formula & system & functional & remark & E_B(Ir 4f7/2) (E_F = 0, calibrated to one experimental line) [eV] & E_B(Ir 4f7/2) − E_B(substrate Ir 4f7/2) [eV] \\
\hline
bare Ir(111) & surface Ir atom (bonded to 9 Ir, and to N of the adsorbate; 0.1 Å above the adsorbate-free surface's top heavy atom; one of 2 alike) beside the adsorbed product of the step Hf(NMe2)4 → Hf(NMe2)3* + NMe2*, coverage 0.98 per nm² & PBEsol ΔSCF on r2SCAN+rVV10 geometries & its lab check passed, but had no case like this; the product may have lower forms & 60.55 & -0.26 \\